Computed values

InGaZnO₄ in the amorphous phase, In atom (with a share of the trapped electrons; neighbours O at 2.15, 2.15, 2.22, 2.23 and 2.50 Å; nearest metal In at 2.98 Å; 2.0 Å from the defect) at an O vacancy holding one H (charge -1; as H on metal; the missing O was bonded to 2 Ga and 1 Zn; nearest metals In at 2.0 Å, In at 2.1 Å, In at 2.4 Å, Ga at 2.8 Å and Ga at 3.5 Å); HSE06 ΔSCF on r2SCAN geometries (remark: not checked against measurements; a learned potential made the glass; it may ionize in a larger cell; metals trap two of the electrons, and in HSE06 such forms are almost never as stable as charge +1; without the cell's charged background, about 0.2 eV higher per unit of positive charge); In 3d binding energy relative to the average for indium in the defect-free film: -0.50 eV
organosilicate glass (SiCOH) with one methyl group to three Si (modelled as Si30C10O55H30), reaction Si-O + HCl → Si-Cl + H-O of one molecule with one Si-O bond, at one 1.62 Å bond picked for a low transition state, with the attacked Si bonded to 4 O, and the leaving O to 2 Si at an angle of 122° to the bond; r2SCAN+rVV10 (remark: barely checked against measurements; the glass is a bond-switching model; probably about 0.2 eV too low, to judge by coupled cluster on molecules); energy of the transition state with respect to the separated reactants (free molecule and glass): 0.76 eV; activation energy relative to the molecule's lowest-energy state next to the bond: 1.16 eV
N-for-O substitution in amorphous Ga-Zn oxide with 1 Ga to every 5 Zn, at an O site originally bonded to Ga at 1.80 Å, Ga at 1.82 Å, Zn at 1.96 Å, Fermi level at the conduction band minimum, against ½N2 and ½O2; HSE06 (relaxed in HSE06) (remark: a learned potential made the glass; not checked against measurements, and a related check on crystals missed; one site in one model; includes a lasting rearrangement of the glass); E_f (q = +1): 6.28 eV
unsupported 6-cation-layer ZrO₂ (010) slab cleaved from the monoclinic P21/c phase, with 2 × (O replaced by NH) on each face per 27 Å² cell; r2SCAN+rVV10 (remark: not checked against measurements); modulus of the in-plane polar displacement uIP (cations relative to anions, slab centre): 0.034 Å; out-of-plane polar displacement of cations relative to anions at the film centre (magnitude): 0.000 Å
amorphous In-Ga-Zn oxide (In:Ga:Zn = 4:2:3), O atom (bonded to 1 In and 2 Ga at 1.82 to 2.24 Å), defect-free, quenched sample 4; r2SCAN (remark: such values missed their lab check; a learned potential made the glass); ¹⁷O quadrupolar coupling constant C_Q: 5.15 MHz; ηQ: 0.63
reaction CHC* + O* → C2* + OH* on the Ru(0001) surface; RPBE//rev-vdW-DF2; reaction barrier referenced to the separately adsorbed reactants: 2.10 eV
wurtzite-phase Al₀.₆₇Sc₀.₃₃N(0001) layer between two molybdenum (110) contacts held at the same potential, 8 cation planes thick, ordered alloy with zigzag chains of the rarer cation, bcc Mo strained to fit the film, abrupt single-domain model, with 1 N added for each outermost cation at its top interface, polarized away from the top interface, planes counted from the interface that the polarization points away from; r2SCAN+rVV10 (remark: not checked against measurements; an electrode reconstructed); PDOS of cation plane 1 at the Fermi level: 0.020 per eV per cation; PDOS of cation plane 2 at the Fermi level: 0.0027 per eV per cation; PDOS of cation plane 3 at the Fermi level: 0.00024 per eV per cation; PDOS of cation plane 4 at the Fermi level: 9.3e-05 per eV per cation; PDOS of cation plane 5 at the Fermi level: 0.00026 per eV per cation; PDOS of cation plane 6 at the Fermi level: 0.0014 per eV per cation
electron-impact fragmentation of HfCl₃(NC₄H₈) gas into the cation HfCl₂(NC₄H₈)⁺ and the atomic anion Cl⁻, ligand: pyrrolidino; PBE0-D3(BJ)//ωB97X-D3(BJ) (remark: not checked against measurements); 0 K thermochemical limit for the reaction: 8.40 eV